First-principles data

AlIn2AsSb2 (P3m1) ((0001) plane strained biaxially by +2%) was studied in N12, where its min. optical phonon freq. at Γ (imag. as negative) equals 28.01 cm^-1.